DFT results

compound & case & method & remark & result \\
\hline
bare Ir(111) & Si atom (in a molecule with no bond to the surface; bonded to N and 3 C; one of 2 alike) of intact adsorbed SiMe3(NHSiMe3), coverage 0.98 per nm² & r²SCAN ΔSCF on r²SCAN+rVV10 geometries & its lab check passed, but had no case like this; at best metastable, as a reacted form is lower & core-level Si 2p3/2 binding energy (from the Fermi level, calibrated to one measured line) 99.73 eV \\
clean β-Si3N4(0001) surface & surface Si atom (bonded to 3 N, and to Cl of the adsorbate; 0.3 Å below the adsorbate-free surface's top heavy atom; one of 3 alike) beside reacted Si2Cl6 (split into Cl4Si2 (on N and Si) and 2 × Cl (on Si)), adsorbed at an areal density of 0.67/nm² & PBEsol ΔSCF on r²SCAN+rVV10 geometries & its lab check passed, but had no case like this; the surface is metastable, as it has a lower form; other products may be lower & core-level Si 2p3/2 binding energy (from the vacuum level of the adsorbate-free surface, calibrated to one measured line) 106.93 eV; core-level Si 2p3/2 binding-energy shift (relative to the substrate's own line) 0.20 eV \\
Ge(100)-(2×1), with one OH and one H on each dimer, and every OH on the same side of the row & Si atom (in Cl5Si2; bonded to 2 Cl and Si, and to O of the surface) of the adsorbed product of the step O-H* + Si2Cl6 → O-Si(SiCl3)Cl2* + HCl (SiCl3 = trichlorosilyl), coverage 0.78 per nm² & HSE06 ΔSCF on r²SCAN+rVV10 geometries & its lab check passed, but had no case like this; the product may have lower forms & core-level Si 2p3/2 binding energy (from the vacuum level of the adsorbate-free surface, calibrated to one measured line) 107.39 eV \\
α-cristobalite SiO2(101) surface with 4.9 single silanol groups per nm² & Si atom (in C6H18BiClSbSi2; bonded to 3 C and Sb; one of 2 alike) of the adsorbed product of the step O-BiCl2* + Sb(SiMe3)3 → O-BiCl(Sb(SiMe3)2)* + SiMe3Cl (earlier: BiCl3 binds at O-H and loses Cl as HCl), adsorbed at an areal density of 0.61/nm² & HSE06 ΔSCF on r²SCAN+rVV10 geometries & its lab check passed, but had no case like this; the product may have lower forms; less sure, as electrons probably drifted into a level that the hole pulls down & core-level Si 2p3/2 binding energy (from the vacuum level of the adsorbate-free surface, calibrated to one measured line) 105.42 eV; core-level Si 2p3/2 binding-energy shift (relative to the substrate's own line) -3.27 eV \\
hydroxylated (001) surface of anatase TiO2 with 4.7 terminal OH groups per nm² & Si atom (bonded to 3 H and N; one of 2 alike) of intact adsorbed trisilylamine, adsorbed at an areal density of 0.78/nm² & HSE06 ΔSCF on r²SCAN+rVV10 geometries & its lab check passed, but had no case like this; the real surface's full reconstruction is left out & core-level Si 2p3/2 binding energy (from the vacuum level of the adsorbate-free surface, calibrated to one measured line) 106.55 eV \\
bare C54-TiSi2(001) & Si atom (bonded to 2 H and 2 N, and to Si and 2 Ti of the surface) of intact adsorbed SiH2(NHtBu)2, coverage 0.64 per nm² & r²SCAN ΔSCF on r²SCAN+rVV10 geometries & its lab check passed, but had no case like this; the thin slab distorts; the surface is metastable, as it has a lower form; at best metastable, as a reacted form is lower & core-level Si 2p3/2 binding energy (from the Fermi level, calibrated to one measured line) 101.30 eV; core-level Si 2p3/2 binding-energy shift (relative to the substrate's own line) 2.33 eV; initial-state part of the Si 2p3/2 shift (relative to the substrate's own line) 1.58 eV; final-state (screening) part of the Si 2p3/2 shift (relative to the substrate's own line) 0.75 eV \\
bare NiSi(010), in the setting Pnma, whose b is the shortest axis & surface Si atom (bonded to 4 Ni, and to C and Co of the adsorbate; 0.2 Å above the adsorbate-free surface's top heavy atom) beside intact adsorbed CoCp(CO)2, coverage 0.89 per nm² & PBEsol ΔSCF on r²SCAN+rVV10 geometries & its lab check passed, but had no case like this; the thin slab distorts; the surface is metastable, as it has a lower form; partly dissociated, with a bond stretched by over 18% & core-level Si 2p3/2 binding energy (from the Fermi level, calibrated to one measured line) 99.64 eV; core-level Si 2p3/2 binding-energy shift (relative to the substrate's own line) -0.12 eV \\
Si(100)-(2×1) with every dimer capped by one NH2 and one H, the NH2 groups aligned on one side of the row & surface Si atom (bonded to H and 2 Si, and to C of the adsorbate; 1.6 Å below the adsorbate-free surface's top heavy atom) beside reacted hexafluoroacetylacetone (enol) (inserted into a surface Si-Si bond), adsorbed at an areal density of 0.85/nm² & r²SCAN ΔSCF on r²SCAN+rVV10 geometries & its lab check passed, but had no case like this; other products may be lower & core-level Si 2p3/2 binding energy (from the vacuum level of the adsorbate-free surface, calibrated to one measured line) 104.09 eV; core-level Si 2p3/2 binding-energy shift (relative to the substrate's own line) 0.85 eV; initial-state part of the Si 2p3/2 shift (relative to the substrate's own line) 0.42 eV; final-state (screening) part of the Si 2p3/2 shift (relative to the substrate's own line) 0.43 eV \\
distorted cubic TaN(100) without adsorbates & Si atom (bonded to 4 F, and to N and Ta of the surface) of intact adsorbed SiF4, adsorbed at an areal density of 0.65/nm² & PBEsol ΔSCF on r²SCAN+rVV10 geometries & its lab check passed, but had no case like this; the thin slab distorts; the surface is metastable, as it has a lower form; partly dissociated, with a bond stretched by over 18%; the slab is probably too thin, so it may be 0.4 eV off & core-level Si 2p3/2 binding energy (from the Fermi level, calibrated to one measured line) 102.44 eV \\
a-HfO2 (6.7 F/nm²) & Si atom (bonded to H and 3 C) of intact adsorbed SiHMe3, adsorbed at an areal density of 0.84/nm² & PBEsol ΔSCF on r²SCAN+rVV10 geometries & its lab check passed, but had no case like this; one small patch, and a learned potential made the glass; the surface is metastable, as it has a lower form & core-level Si 2p3/2 binding energy (from the vacuum level of the adsorbate-free surface, calibrated to one measured line) 106.29 eV \\
adsorbate-free (100) surface of Si0.5Ge0.5 with p(2×2)-ordered tilted dimers & surface Si atom (bonded to 3 Ge, and to Ru of the adsorbate; 0.4 Å below the adsorbate-free surface's top heavy atom) beside intact adsorbed RuCp2, adsorbed at an areal density of 0.82/nm² & PBEsol ΔSCF on r²SCAN+rVV10 geometries & its lab check passed, but had no case like this; one random arrangement of the alloy; partly dissociated, with a bond stretched by over 18% & core-level Si 2p3/2 binding energy (from the vacuum level of the adsorbate-free surface, calibrated to one measured line) 104.27 eV; core-level Si 2p3/2 binding-energy shift (relative to the substrate's own line) -0.02 eV \\
uncovered (111) face of CoSi2 with a terminal silicon–cobalt–silicon trilayer & surface Si atom (bonded to 3 Co and 3 Si, and to B of the adsorbate; level with the adsorbate-free surface's top heavy atom) beside intact adsorbed BH3, adsorbed at an areal density of 0.91/nm² & RPBE ΔSCF on r²SCAN+rVV10 geometries & its lab check passed, but had no case like this & core-level Si 2p3/2 binding energy (from the Fermi level, calibrated to one measured line) 98.69 eV; core-level Si 2p3/2 binding-energy shift (relative to the substrate's own line) -0.81 eV \\
bare Al(111) & Si atom (in SiH2; bonded to 2 H, and to 3 Al of the surface) of the adsorbed product of the step SiH2Cl* → SiH2* + Cl* (earlier: SiH2Cl2 dissociates at its bond to Cl), coverage 0.91 per nm² & r²SCAN ΔSCF on r²SCAN+rVV10 geometries & its lab check passed, but had no case like this; the product may have lower forms & core-level Si 2p3/2 binding energy (from the Fermi level, calibrated to one measured line) 99.23 eV \\
clean (111) surface of copper & Si atom (bonded to 2 O and 2 C) of intact adsorbed SiMe2(OMe)2, adsorbed at an areal density of 1.14/nm² & PBEsol ΔSCF on r²SCAN+rVV10 geometries & its lab check passed, but had no case like this; the hole is probably overscreened in this small cell & core-level Si 2p3/2 binding energy (from the Fermi level, calibrated to one measured line) 102.09 eV \\
clean (0001) surface of hexagonal La2O3 & Si atom (bonded to 3 C and Cl) of intact adsorbed SiMe3Cl, adsorbed at an areal density of 0.83/nm² & PBEsol ΔSCF on r²SCAN+rVV10 geometries & its lab check passed, but had no case like this; at best metastable, as a reacted form is lower; a little less sure, as it converged slowly & core-level Si 2p3/2 binding energy (from the vacuum level of the adsorbate-free surface, calibrated to one measured line) 106.33 eV \\
clean GaN(10-10) slab & Si atom (in H4Si2; bonded to 2 H and Si, and to N of the surface; one of 2 alike) of reacted Si2H6 (split into H4Si2 (on N) and 2 × H (on Ga)), adsorbed at an areal density of 1.01/nm² & PBEsol ΔSCF on r²SCAN+rVV10 geometries & its lab check passed, but had no case like this; other products may be lower & core-level Si 2p3/2 binding energy (from the vacuum level of the adsorbate-free surface, calibrated to one measured line) 106.03 eV \\
bare 4H-SiC(11-20) & surface Si atom (bonded to 3 C, and to C of the adsorbate; 0.1 Å above the adsorbate-free surface's top heavy atom) beside reacted InMe3 (split into CH3In (on C and Si), CH3 (on Si) and CH3 (on C)), adsorbed at an areal density of 0.93/nm² & PBEsol ΔSCF on r²SCAN+rVV10 geometries & its lab check passed, but had no case like this; other products may be lower & core-level Si 2p3/2 binding energy (from the vacuum level of the adsorbate-free surface, calibrated to one measured line) 105.08 eV; core-level Si 2p3/2 binding-energy shift (relative to the substrate's own line) -0.49 eV \\
hydroxylated wurtzite ZnO(0001), with 5.6 bridging OH per nm² & Si atom (bonded to 3 H, and to O of the surface) of intact adsorbed SiH4, coverage 0.92 per nm² & HSE06 ΔSCF on r²SCAN+rVV10 geometries & its lab check passed, but had no case like this; the slab has an unscreened polarization field; the slab's own field lowers the top's lines by roughly 0.2 eV against the substrate's; at best metastable, as a reacted form is lower; a bond of the surface opens & core-level Si 2p3/2 binding energy (from the vacuum level of the adsorbate-free surface, calibrated to one measured line) 104.35 eV \\
bare InP(110) & Si atom (in Cl2HSi; bonded to H and 2 Cl, and to P of the surface) of reacted SiHCl3 (split into Cl2HSi (on P) and Cl (on In)), coverage 0.68 per nm² & r²SCAN ΔSCF on r²SCAN+rVV10 geometries & its lab check passed, but had no case like this; other products may be lower & core-level Si 2p3/2 binding energy (from the vacuum level of the adsorbate-free surface, calibrated to one measured line) 107.29 eV \\
clean In0.5Ga0.5As(110) slab & Si atom (bonded to 2 N and 2 C) of intact adsorbed SiMe2(NMe2)2, adsorbed at an areal density of 0.69/nm² & r²SCAN ΔSCF on r²SCAN+rVV10 geometries & its lab check passed, but had no case like this; the alloy is an ordered stand-in & core-level Si 2p3/2 binding energy (from the vacuum level of the adsorbate-free surface, calibrated to one measured line) 106.21 eV \\
(0001) surface of ruthenium with every fcc hollow occupied by one hydrogen atom & Si atom (in a molecule with no bond to the surface; bonded to N and 3 C) of intact adsorbed trimethyl(pyrrolidino)silane, adsorbed at an areal density of 0.99/nm² & r²SCAN ΔSCF on r²SCAN+rVV10 geometries & its lab check passed, but had no case like this; the hole is probably overscreened in this small cell & core-level Si 2p3/2 binding energy (from the Fermi level, calibrated to one measured line) 100.11 eV \\
bare, unpassivated (-111) surface of the monoclinic polymorph of ZrO2 & Si atom (bonded to 2 H and I, and to O of the surface) of intact adsorbed SiH2I2, adsorbed at an areal density of 0.75/nm² & r²SCAN ΔSCF on r²SCAN+rVV10 geometries & its lab check passed, but had no case like this; partly dissociated, with a bond stretched by over 18%; at best metastable, as a reacted form is lower & core-level Si 2p3/2 binding energy (from the vacuum level of the adsorbate-free surface, calibrated to one measured line) 106.74 eV \\
bare TiN(100) & Si atom (in SiH3; bonded to 3 H, and to 2 Ti of the surface) of the adsorbed product of the step Si2H6 → SiH3* + SiH3*, coverage 0.86 per nm² & PBEsol ΔSCF on r²SCAN+rVV10 geometries & its lab check passed, but had no case like this; the product may have lower forms & core-level Si 2p3/2 binding energy (from the Fermi level, calibrated to one measured line) 99.94 eV \\
clean (111) surface of platinum & Si atom (in C3H9Si; bonded to 3 C, and to Pt of the surface) of the adsorbed product of the step SiHMe3 → SiMe3* + H*, adsorbed at an areal density of 0.94/nm² & RPBE ΔSCF on r²SCAN+rVV10 geometries & its lab check passed, but had no case like this; the program warned about the relaxation's electronic state; the product may have lower forms & core-level Si 2p3/2 binding energy (from the Fermi level, calibrated to one measured line) 99.06 eV \\
bare β-Ga2O3(010) & Si atom (in SiH2; bonded to 2 H, and to 2 O of the surface) of reacted SiH2I2 (split into SiH2 (on O) and 2 × I (on Ga)), coverage 0.73 per nm² & HSE06 ΔSCF on r²SCAN+rVV10 geometries & its lab check passed, but had no case like this; the surface is metastable, as it has a lower form; other products may be lower & core-level Si 2p3/2 binding energy (from the vacuum level of the adsorbate-free surface, calibrated to one measured line) 108.11 eV \\